According to ωB97X-D3(BJ), the gas-phase protolysis IrCl3 + H2O2 → Ir(OOH)Cl2 + HCl (remark: a ground state's spin is unsure) has a length of the newly formed Ir–O bond in the first product of 1.92 Å, a Mayer bond order (MBO) of the newly formed Ir–O bond in the first product of 1.16 and an Ir Hirshfeld charge (first product) of 0.27 e.